Q: What does PBEsol give for Ni(Cu) in Cu₂ZnSiS₂Se₂ in C2, monoclinic (on 1 of 8 sublattice sites)?
A: The total spin magnetic moment of the cell is 0.905 Bohr magnetons and the maximum site-projected spin moment is 0.555 Bohr magnetons.

Q: What does MACE-MPA-0 (machine-learned potential) give for ScNi8P2 in C2/m?
A: The formation energy per atom is -0.50 eV per atom.

Q: What does HSE06 give for the (110) surface of Cs2GeBr6 in Fm-3m (7.5 Å film)?
A: The computed Eg (direct) is 2.505 eV.

Task: estimate the HSE06 result for Se(S)⁰ in Cd₃S₂Se in Immm, orthorhombic (30-atom host supercell).
Answer: computed largest spacing between adjacent energy levels near the Fermi level 0.669 eV and computed HOMO-LUMO gap 0.669 eV

Q: What does optPBE-vdW give for the (001) surface of PdNi4Cu4 in I4/mmm (7.1 Å film)?
A: The net magnetic moment μ is 0.21 Bohr magnetons per atom.

Q: What does HSE06 give for Se(O) in radium lutetium molybdenum oxide Ra₂LuMoO₆ in I4/mmm, tetragonal (on 1 of 18 sublattice sites)?
A: The average DOS within approximately ±0.4 eV of the Fermi level is 0.361 states/eV per atom.

Task: estimate the LDA result for Pb(In) in Mg-Ru-In compound Mg₂RuIn in P6₃/mmc, hexagonal (on 1 of 8 sublattice sites).
Answer: average DOS within approximately ±0.4 eV of the Fermi level 0.557 states/eV per atom

Q: What does r2SCAN+rVV10 give for the (110) surface of ScZrRuCo in F-43m (8.9 Å film)?
A: The workfunction is 4.23 eV.

Task: estimate the r2SCAN result for a (010) slab of copper bismuth selenide Cu₃BiSe₄ in Pmn2₁, orthorhombic (t_film = 13.7 Å).
Answer: average nearest-neighbor distance 2.405 Å, z_max − z_min of the slab's atomic positions 12.05 Å and shortest interatomic distance d_min 2.295 Å

Task: estimate the HSE06 result for O(N) (site 1 of 7) in zirconium titanium niobium nitride Zr₃Ti₃NbN₇ in Cm, monoclinic (on 1 of 21 sublattice sites).
Answer: substitution energy -1.67 eV

Q: What does MACE-MPA-0 (machine-learned potential) give for Zr₃NO in R-3, rhombohedral?
A: The formation energy per atom is -1.79 eV per atom.

Task: estimate the r2SCAN result for the aluminum oxide AlO in I4/mmm, tetragonal.
Answer: unit-cell edge length a 3.504 Å, c 8.291 Å, mass per unit volume 2.804 g/cm³, average nearest-neighbor distance 1.916 Å and mean Al–neighbor distance (4 nearest neighbors) 1.916 Å

Q: What does PBEsol give for V(Sn)⁰ (site 1 of 6) in Sn₃SiGe₄ in Cm, monoclinic (48-atom host supercell, chemical potentials taken from the elemental phases) (remark: doubtful: a label or description may not fit the structure that was computed)?
A: The energy of formation is 1.64 eV.

Q: What does r2SCAN give for Hᵢ⁰ in Al₂CO in I-42d, tetragonal (32-atom host supercell)?
A: The maximum atomic displacement in the host lattice is 0.162 Å.

Q: What does HSE06 give for Hᵢ⁰ in calcium indium vanadium fluoride CaInVF₆ in P312, trigonal (27-atom host supercell, chemical potentials taken from the elemental phases) (remark: doubtful: it includes the strain energy of another functional's geometry)?
A: The energy of formation is 2.26 eV.

Q: What does r2SCAN give for the zirconium tantalum platinum germanide ZrTa₃Pt₂Ge₄ in Cm, monoclinic?
A: The mass per unit volume is 12.96 g/cm³, the average nearest-neighbor distance is 2.551 Å, the unit-cell edge length a is 10.58 Å, the cell parameter along the b axis is 3.696 Å, the c is 9.730 Å and the conventional unit cell angle β is 117.7 degrees.